HfTa3Ga2 (101) (space group Fmm2) / r2SCAN / surface energy: 2.42 J/m²
CsHSeO4 (001) (space group P2_1/c) / r2SCAN / surface energy: 0.13 J/m²
ordered TiGe0.75Si0.25 (100) (space group P2_1/m) / r2SCAN / surface energy: 1.49 J/m²
chalcopyrite CuAlS2 (101) / r2SCAN / surface energy: 0.63 J/m²